At the GGA-PBEsol level, Li2RhGa (F-43m) shows an electronic DOS in a window of about ±0.2 eV centered on the Fermi energy of 0.328 states/eV per atom, a ⟨vF⟩ of 7.787 10⁵ m/s, a Hill shear modulus of 39.10 GPa, a modulus of elasticity (Hill average) of 102.7 GPa, a second-order elastic constant C11 of 115.7 GPa and a second-order elastic constant C12 of 79.44 GPa. According to AM05, RhTe (P63/mmc) has an electronic DOS in a window of about ±0.2 eV centered on the Fermi energy of 0.632 states/eV per atom. According to r²SCAN, Be5Pd (F-43m) has an electronic DOS in a window of about ±0.2 eV centered on the Fermi energy of 0.139 states/eV per atom. At the GGA-PBEsol level, TiCu2Al (P2/m) (on the lattice of NiCu2Al) shows an electronic DOS in a window of about ±0.2 eV centered on the Fermi energy of 0.697 states/eV per atom.